## trigonal ordered Sr0.5Ca0.5CuAs (P-3m1, #164), (10-11) facet, terminated by half a plane of Ca over Cu
r²SCAN results
isotropic surface stress f (tensile positive): -0.1 N/m

## tetragonal Np2Se5 (P42/nmc, #137), (101) facet, terminated by half a plane of Se over NpSe
r²SCAN results
isotropic surface stress f (tensile positive): 1.5 N/m